| crystal | space group | case | functional | remark | average electron effective mass [m₀] |
|---|---|---|---|---|---|
| monoclinic Al6 As3 P2 Sb1 | Cm, no. 8 | - | r²SCAN | doubtful | 0.33 |
| monoclinic Cl2 I2 Tl2 Zn1 | P2₁, no. 4 | - | PW91 | - | 0.70 |
| YInSc4Ga2N8 | C222 | - | GGA-PBE | - | 0.25 |
| hexagonal O2 Sn1 | P6₃mc, no. 186 | nanosheet, 3 layers | r²SCAN+D3(BJ) | - | 0.29 |
| monoclinic Cu3 In2 O6 Sc1 | C2/m, no. 12 | - | r²SCAN+rVV10 | - | 0.62 |
| monoclinic Al3 N5 Sc1 Y1 | Cm, no. 8 | - | GGA-PBEsol | - | 0.42 |
| monoclinic S1 Se3 Sn2 | P2₁/m, no. 11 | - | r²SCAN+D3(BJ) | - | 0.35 |
| monoclinic Ge1 N4 Si1 Zn2 | Pc, no. 7 | - | GGA-PBEsol | - | 0.27 |
| monoclinic Bi1 Sb3 Se2 Te4 | Cm, no. 8 | nanosheet, 2 layers | r²SCAN+D3(BJ) | - | 0.10 |
| orthorhombic Cu1 F8 Rh1 | Imm2, no. 44 | - | r²SCAN+rVV10 | doubtful: the gap is so narrow that the bands may be inverted | 5.31 |
| CdI2-type SnSe₂ | - | nanosheet, 4 layers | PBE+D3 | - | 0.34 |
| orthorhombic Cd1 Mg3 S1 Se1 Te2 | Pmm2, no. 25 | - | LDA | - | 0.18 |
| rhombohedral Al4 As1 Ga1 P4 | R3m, no. 160 | - | r²SCAN | - | 0.33 |
| rhombohedral Hf1 O3 Sn1 | R3̄, no. 148 | nanosheet, 2 layers | rev-vdW-DF2 | - | 0.99 |
| monoclinic Bi2 S5 Sb2 Te1 | Cm, no. 8 | - | PBE+D3 | - | 0.52 |
| Hf4ZrSe10 | C2/m | sheet, 2 layers | r²SCAN+D3(BJ) | doubtful | 0.40 |
| monoclinic Mg1 O3 Sn2 | C2/m, no. 12 | nanosheet, 1 layer | PBE+D3(BJ) | - | 0.87 |
| trigonal Al2 Ga9 In1 S9 Se3 | P31m, no. 157 | - | LDA | - | 0.17 |
| monoclinic In1 N5 Sc4 | C2/m, no. 12 | - | r²SCAN | - | 0.42 |
| monoclinic Ga1 O3 Sc1 | C2/m, no. 12 | - | GGA-PBE | - | 0.43 |
| triclinic Cd8 S5 Se3 Te4 Zn4 | P1, no. 1 | - | GGA-PBEsol | - | 0.09 |
| GaAl2N2As | P21 | - | PBE+D3(BJ) | - | 0.18 |
| Na2Li2Ba3SrH12 | P-4m2 | - | GGA-PBE | - | 0.40 |
| rhombohedral Ga1 In1 Se1 Te1 | R3m, no. 160 | nanosheet, 3 layers | PBE+D3(BJ) | - | 0.13 |
| tetragonal Ba4 Hf1 O12 Ti1 Zr2 | I4mm, no. 107 | - | GGA-PBEsol | - | 0.62 |
| monoclinic Mo3 S3 Se3 Te2 W1 | Pm, no. 6 | - | optB88-vdW | - | 0.70 |
| orthorhombic Hf1 O8 Si2 Ti1 | Imm2, no. 44 | - | GGA-PBEsol | - | 1.94 |
| tetragonal S1 Se1 Te2 Zn4 | P4̄2m, no. 111 | - | SCAN | - | 0.14 |
| monoclinic In4 S2 Se1 Te1 | Pm, no. 6 | nanosheet, 1 layer | rev-vdW-DF2 | - | 0.20 |
| monoclinic Br4 Cs4 Hf1 I8 Zr1 | C2/m, no. 12 | - | r²SCAN | doubtful | 1.25 |
| monoclinic Bi1 Sb1 Te3 | P2/m, no. 10 | nanosheet, 2 layers | r²SCAN+D3(BJ) | - | 0.10 |
| triclinic Mn1 S2 | P1̄, no. 2 | - | r²SCAN+rVV10 | doubtful: the gap is so narrow that the bands may be inverted | 3.60 |